Simulation summary

compound, case, theory, remark, base-10 logarithm of the uptake rate on W(110) relative to Si3N4 at 150 °C, base-10 logarithm of the uptake rate on W(110) relative to Si3N4 at 250 °C, base-10 logarithm of the uptake rate on W(110) relative to Si3N4 at 350 °C
bare W(110) versus amorphous Si3N4 with surface densities of 4.3 nm⁻² NH2 and 4.3 nm⁻² NH, "initial uptake of bis(acetylacetonato)dioxomolybdenum with no inhibitor, precursor at 10 Pa", transition-state theory on r2SCAN+rVV10 (no better than guessing on published processes), "this method missed its lab check on sticking probabilities; first steps on ideal surfaces, not a film's selectivity; one patch of a glass that a learned potential made; the slab has a lower form; this approach missed its lab check on selectivity; uptake on Si3N4 may be too low; uptake on W(110) may be too high", 1.2, 2.2, 3.0